- KO4Br (I41/a, tetragonal), point defect Ba_K, 1 out of 4: DFT-PBEsol calculated gap between the highest occupied and lowest unoccupied levels 0.520 eV
- GeTi2VO8 (Cmm2, orthorhombic), point defect Ge_Ti^{0} (site 2 of 2), 24-atom supercell: HSE03 calculated gap between the highest occupied and lowest unoccupied levels 2.325 eV, net magnetic moment of the simulation cell (spin only) 2 Bohr magnetons, largest local magnetic moment (spin contribution) 0.976 Bohr magnetons
- indium(III) arsenide (I-4m2, tetragonal), point defect P_As, doped at 1 in 16, biaxially strained by -3% in the (001) plane: DFT-r2SCAN calculated gap between the highest occupied and lowest unoccupied levels 0.166 eV
- Hf2IrAgSn2 (R3m, rhombohedral), point defect Hf_i^{0}, 24-atom supercell: DFT (LDA) (remark: doubtful: the moment doesn't fit the electron count, so bands are partly filled on this k-mesh) calculated gap between the highest occupied and lowest unoccupied levels 0.000 eV
- magnesium aluminum hydride, point defect V_Al^{0} in a sheet, 44-atom supercell: DFT-PBEsol calculated gap between the highest occupied and lowest unoccupied levels 1.408 eV
- Ge2HfN4 (Cc), C substituting for N (site 4 of 4), 1 in 16: DFT-HSE06 calculated gap between the highest occupied and lowest unoccupied levels 1.460 eV, net magnetic moment of the simulation cell (spin only) 1 Bohr magnetons, largest local magnetic moment (spin contribution) 0.401 Bohr magnetons
- In2Ga2As3Sb (Amm2, orthorhombic), point defect Pb_In, 12.5% Pb substitution: DFT-r2SCAN calculated gap between the highest occupied and lowest unoccupied levels 0.000 eV
- Mg2ZnO3 (P-6m2, hexagonal), point defect Cu_Mg (site 3 of 3), 1 out of 16: AM05 calculated gap between the highest occupied and lowest unoccupied levels 0.317 eV
- ordered WS0.75Se1.25 (Pm, monoclinic), point defect V_W^{0} (site 2 of 4), 24-atom supercell: DFT-PBE calculated gap between the highest occupied and lowest unoccupied levels 0.000 eV
- Al2NP (R3m), In substituting for Al (4-fold site), 1 in 14: PBE+D3(BJ) calculated gap between the highest occupied and lowest unoccupied levels 0.000 eV, calculated max. energy gap near EF 0.286 eV
- 3R-MoSSe (R3m, rhombohedral), point defect Sb_Se, 25% Sb substitution: GFN1-xTB (tight binding) calculated gap between the highest occupied and lowest unoccupied levels 0.000 eV
- HgZnSSe (P3m1), Ga substituting for Zn, 1 in 9: DFT-PBEsol calculated gap between the highest occupied and lowest unoccupied levels 0.000 eV
- Sn2Si4C3Ge3 (P3m1, trigonal): DFT (LDA) calculated gap between the highest occupied and lowest unoccupied levels 0.000 eV
- In3NP2 (Pm, monoclinic): DFT-PBEsol calculated gap between the highest occupied and lowest unoccupied levels 0.000 eV
- Ge2Si (P21/m, monoclinic): DFT (LDA) calculated gap between the highest occupied and lowest unoccupied levels 0.189 eV
- wurtzite Si0.5Ge0.5 (P63mc, hexagonal), point defect In_Si, 1 out of 18: DFT-PBEsol calculated gap between the highest occupied and lowest unoccupied levels 0.000 eV